low-temperature LaIr2Si2 was studied in r2SCAN meta-GGA, where its phonon-limited resistivity at 300 K equals 15.8 μΩ cm.

Within HSE06 hybrid DFT, Ba2HgBr6 (Fm-3m) is found to have a calculated least direct gap of 2.71 eV.

Within r2SCAN meta-GGA, LiSbSe2 (R-3m) is found to have a net magnetic moment of 0.00 μB/atom.

Within r2SCAN+rVV10, CdCl (Cmc21) is found to have a formation energy of -1.00 eV/atom.